Calculated properties

ZrAg₄, film with its surfaces parallel to the (110) planes, ~14 Å thick ({210} of the parent cubic lattice), outermost Ag replaced by Zn; r2SCAN meta-GGA; work function Φ: 4.50 eV
Hf₂MoZn₂ [Cmmm, no. 65], (100) surface plane, film 3.6 angstroms in thickness; HSE06 hybrid DFT; work function Φ: 3.45 eV
LaCoNiP2 [I-4m2], (100) surface, 7.6 Å film; DFT (PBEsol); work function Φ: 3.82 eV
Pd₅Ag [P4/mmm, no. 123], (110) surface plane, film 11.7 angstroms in thickness; HSE06 hybrid DFT; work function Φ: 5.00 eV
Ti₂MoFe [P4/mmm, no. 123], (110) surface plane, film 4.3 angstroms in thickness; HISS; work function Φ: 4.18 eV
CsUAgSe3 [Cmcm], (110) surface, 12.1 Å film; DFT (PBEsol); work function Φ: 3.79 eV
Nb₂W₂Mo [Fmm2, no. 42], (010) surface plane, film 9.0 angstroms in thickness; DFT-LDA; work function Φ: 4.44 eV
rhombohedral perovskite LaNiO₃, (112̄0) surface plane, film 10.8 angstroms in thickness; HSEsol (remark: doubtful: this k-mesh is coarse for a metal); work function Φ: 5.94 eV
BaGa₃Al [I4mm, no. 107], (100) surface plane, film 11.4 angstroms in thickness; WC; work function Φ: 3.51 eV
Pd4Te [P-421c], (001) surface, 14.4 Å film; r2SCAN+SOC; work function Φ: 4.73 eV
HfZr₃NbN₅ [I4mm, no. 107], (110) surface plane, film 9.0 angstroms in thickness; DFT (PBEsol); work function Φ: 2.42 eV
PdNiIn2Bi [P3m1], (11-20) surface, 8.9 Å film; r2SCAN+rVV10; work function Φ: 4.38 eV
La₃Au₂Ag₃ [P6̄2m, no. 189], (101̄0) surface plane, film 19.3 angstroms in thickness; DFT (PBEsol); work function Φ: 3.14 eV
SrCaSi₄ [P3̄m1, no. 164], (112̄0) surface plane, film 7.8 angstroms in thickness; r2SCAN meta-GGA; work function Φ: 3.53 eV
Rh₃Ni [I4/mmm, no. 139], (100) surface plane, film 7.4 angstroms in thickness; DFT (PBEsol); work function Φ: 5.21 eV
Hf₃PdNi₂Al₃ [P6̄2m, no. 189], (101̄0) surface plane, film 12.0 angstroms in thickness; r2SCAN meta-GGA; work function Φ: 4.01 eV
MnRu₂As [Fm3̄m, no. 225], (110) surface plane, film 6.3 angstroms in thickness; DFT (PBEsol); work function Φ: 4.57 eV
BaSrCu₂Si₂ [P3̄m1, no. 164], (112̄0) surface plane, film 4.1 angstroms in thickness; DFT-LDA; work function Φ: 2.57 eV
SrAg₅In, film with its surfaces parallel to the (100) planes, thickness ≈ 7 Å, Li substituted for the outermost Ag; r2SCAN meta-GGA; work function Φ: 2.80 eV
ZrNbO4 [C2/m], (001) surface, 19.2 Å film; DFT-LDA (remark: doubtful: a missing or small moment may come from starting with too little spin, or none); work function Φ: 3.02 eV
TaWS₂Se₂, Br at the Se position (next to 1 Ta and 2 W) in a sheet, site fraction 1/12; DFT (PBEsol) (remark: doubtful); work function Φ: 5.70 eV
Cr₃C₂ [R3̄c, no. 167], (0001) surface plane, film 4.5 angstroms in thickness; PBEsol+SOC; work function Φ: 5.63 eV
WRuNi₂ [I4̄m2, no. 119], (100) surface plane, film 3.7 angstroms in thickness; HSE06 hybrid DFT; work function Φ: 4.70 eV
TiAuZn₂ [F4̄3m, no. 216], (110) surface plane, film 4.4 angstroms in thickness; r2SCAN+SOC; work function Φ: 4.41 eV